amorphous InGaZnO4 of low density (4.75 g/cm³), O atom (bonded to 1 In and 2 Ga; 2.89 Å from the defect) at interstitial H (charge -1; as H on metal; nearest metals Ga at 1.6 Å, Ga at 2.0 Å, Ga at 2.8 Å, Zn at 3.3 Å and In at 3.4 Å) by LAK on r²SCAN geometries (remark: such values missed their lab check; a learned potential made the glass; usually not the lowest form at this charge) => ¹⁷O quadrupolar coupling constant C_Q 4.42 MHz